| formula | symmetry | functional | imaginary part of the interband dielectric function at 3 eV | imaginary part of the interband dielectric function at 5 eV |
|---|---|---|---|---|
| CaHfTiPt2 | #119 | r2SCAN | 7.4 | 9.8 |